DFT results

According to LDA, Hg3Mg3Se4S2 (Cm) (remark: doubtful: it includes the strain energy of another functional's geometry) has an energy of mixing ΔE_mix (reference states: HgMgS2 and HgMgSe2, both in space group P3m1) of 1.862 meV per atom.

Measurements on NiO (Fm-3m) find an ordered moment of 2 μB (rock salt, for Ni). According to HSE, rock salt nickel(II) oxide (remark: not the ground state) has a largest local magnetic moment (spin contribution) of 1.716 Bohr magnetons.

At the GGA-PBEsol level, a (100)-oriented surface of CGe2Si2Sn (#44) (7.5 Å thin film) shows a vacuum work function of 4.82 eV.

At the PBE+D3(BJ) level, the neutral point defect B_P in AlBNP (#156) (36 atoms/cell) shows a theoretical maximum bandgap in the neighbourhood of the Fermi energy of 0.235 eV and a theoretical HOMO-LUMO energy gap ΔE_HL of 0.029 eV.